* fluorite-type PtSn2 (Fm-3m): r2SCAN density 10.56 g/cm³, cohesive energy 4.51 eV/atom, states at Fermi level 0.303 per eV per atom
* triclinic Hf1 In2 O5 (P-1): r2SCAN density 7.97 g/cm³, energy above competing phases 103 meV/atom, cohesive energy 5.65 eV/atom
* rhombohedral Cu8 Nb1 O24 Os4 Ta3 (R-3): r2SCAN+U density 8.84 g/cm³, energy above competing phases 72 meV/atom, states at Fermi level 0.07 per eV per atom
* rhombohedral ordered Hg0.75Cd0.25O (R-3m): r2SCAN+rVV10 density 9.70 g/cm³, energy above competing phases 63 meV/atom, cohesive energy 2.48 eV/atom
* trigonal As2 Sn1 V1 (P3): r2SCAN+rVV10 density 6.57 g/cm³, energy above competing phases 68 meV/atom, cohesive energy 3.94 eV/atom, states at Fermi level 0.38 per eV per atom
* monoclinic Mg2 O5 Sc2 (P2/m): r2SCAN density 3.56 g/cm³, energy above competing phases 64 meV/atom, cohesive energy 6.25 eV/atom
* triclinic O13 Sn4 Ta3 Y1 (P1): r2SCAN density 6.94 g/cm³
* monoclinic O4 S1 Si1 (P21): r2SCAN+rVV10 density 2.18 g/cm³, energy above competing phases 36 meV/atom, cohesive energy 5.25 eV/atom